DFT results

PBE0@PBE run on cotunnite SrF₂, (001) face, 11.1 Å thick layer finished: ionization energy = 9.44 eV; vs measured: SrF2 (Fm-3m): ionisation energy 10.96 eV (printed as work function, Fermi energy plus half the gap)